Simulation summary

AsBa<sub>2</sub>GaO [P2<sub>1</sub>/m]
functional: DFT (r2SCAN)
r2SCAN band gap before spin-orbit correction: 0.18 eV

Al<sub>4</sub>GePt<sub>3</sub>Sr<sub>2</sub> [P-4m2]
functional: DFT (r2SCAN)
d<sub>NN</sub>(Pt–Al): 2.53 Å
d<sub>NN</sub>(Al–Ge): 2.59 Å
d<sub>NN</sub>(Sr–Al): 3.32 Å

Ge<sub>2</sub>Hf<sub>3</sub>Mn<sub>3</sub>Si [P-62m]
functional: DFT (r2SCAN)
unscreened intraband plasma energy: 2.15 eV
minimum unscreened ħω_p over polarizations: 1.55 eV
lowest plasmon energy: 18.55 eV
solar absorptivity of the opaque material: 48 %
visible transmittance T<sub>vis</sub> at a film thickness of 10 nm: 24 %
width of the hyperbolic region: 0.00 eV

Sr3Au3In8 [C2/m]
functional: DFT (r2SCAN)
average QTAIM atomic volume of Sr: 19.9 Å3
average QTAIM atomic volume of Au: 29.6 Å3
average QTAIM atomic volume of In: 26.1 Å3